Crystal & Symmetry & Functional & Result \\
\hline
Be2CeNPt2 & #139 & r2SCAN meta-GGA & ρ 11.05 g cm⁻³; signed distance to the hull of all other phases (positive above) 2 meV/atom; crystal binding energy relative to isolated atoms 5.77 eV atom⁻¹; total DOS at the Fermi energy 0.28 per eV per atom \\
Ba7SrBi16O48 & P-31m & r2SCAN meta-GGA & ρ 6.86 g cm⁻³; signed distance to the hull of all other phases (positive above) 5 meV/atom; crystal binding energy relative to isolated atoms 4.09 eV atom⁻¹ \\
GeSc5Te4 & #166 & r²SCAN+rVV10 & ρ 5.48 g cm⁻³; signed distance to the hull of all other phases (positive above) 0 meV/atom; crystal binding energy relative to isolated atoms 4.83 eV atom⁻¹; total DOS at the Fermi energy 0.48 per eV per atom \\
Be15CoS16 & #217 & r2SCAN meta-GGA & ρ 2.49 g cm⁻³; signed distance to the hull of all other phases (positive above) 11 meV/atom; crystal binding energy relative to isolated atoms 4.56 eV atom⁻¹ \\